DFT results

clean C54 TiSi₂(001) surface, surface Ti atom (bonded to 8 Si, and to Cl of the adsorbate; level with the adsorbate-free surface's top heavy atom; one of 3 alike) beside reacted SiCl4 (split into Cl3Si (on Si and Ti) and Cl (on Ti)), coverage 0.64 per nm²
functional: r2SCAN ΔSCF on r2SCAN+rVV10 geometries
remark: its lab check passed, but had no case like this; the thin slab distorts; the surface is metastable, as it has a lower form; its calibration, in a metal, may not carry over; other products may be lower
Ti 2p3/2 core-electron binding energy (CEBE) from EF on a scale anchored to one measured line: 453.87 eV

clean anatase TiO₂(101) surface, surface Ti atom (bonded to 4 O, and to 2 F of the adsorbate; 0.6 Å below the adsorbate-free surface's top heavy atom) beside reacted F2 (split into 2 × F (on Ti)), coverage 0.86 per nm²
functional: r2SCAN ΔSCF on r2SCAN+rVV10 geometries
remark: its lab check passed, but had no case like this; its calibration, in a metal, may not carry over; other products may be lower; less sure, as electrons probably drifted into a level that the hole pulls down; less sure for a transition metal in a compound
Ti 2p3/2 BE (vs. E_vac of the adsorbate-free surface, one-point calibration to experiment): 464.00 eV

bare TiN(100) surface, surface Ti atom (bonded to 5 N, and to N of the adsorbate; 0.1 Å below the adsorbate-free surface's top heavy atom) beside intact adsorbed SiMe3(NMe2), coverage 0.86 per nm²
functional: PBEsol ΔSCF on r2SCAN+rVV10 geometries
remark: its lab check passed, but had no case like this; its calibration, in a metal, may not carry over
Ti 2p3/2 core-electron binding energy (CEBE) from EF on a scale anchored to one measured line: 454.90 eV

TiN(001)/a-HfO₂/TiN(001) stack with 5.2 extra O atoms per nm², Ti atom (bonded to 5 N at 2.05 to 2.13 Å; 2.2 Å from the defect's centre; 2.0 Å into the electrode from the electrode's outer plane) at an N vacancy (4.3 Å into the electrode from the electrode's outer plane) in a stack
functional: LAK ΔSCF on r2SCAN geometries
remark: atoms' shifts narrowly missed their lab check; one small model of the interface; the stack has a lower, rebuilt form; includes a wider rearrangement of the stack
BE(Ti 2p3/2) from the Fermi level after calibration against a single measured line: 454.73 eV
EB(Ti 2p) − mean EB(Ti 2p, defect-free electrode interior): -0.20 eV

bare NiAl(110) surface, Ti atom (bonded to 4 O, and to Ni of the surface) of intact adsorbed Ti(OMe)4, coverage 1.08 per nm²
functional: r2SCAN ΔSCF on r2SCAN+rVV10 geometries
remark: its lab check passed, but had no case like this; its calibration, in a metal, may not carry over; less sure for a transition metal in a compound
Ti 2p3/2 core-electron binding energy (CEBE) from EF on a scale anchored to one measured line: 455.56 eV

monoclinic ZrO2(010) between TiN(001) electrodes with 5.5 more O per nm², Ti atom (bonded to 2 O at 1.91 to 1.95 Å and 5 N at 2.07 to 2.59 Å; 0.4 Å outside the electrode's outer plane) in a stack
functional: LAK ΔSCF on r2SCAN geometries
remark: atoms' shifts narrowly missed their lab check; one small model of the interface
BE(Ti 2p3/2) from the Fermi level after calibration against a single measured line: 456.35 eV
relative Ti 2p binding energy (mean line inside the electrode set to zero): 1.44 eV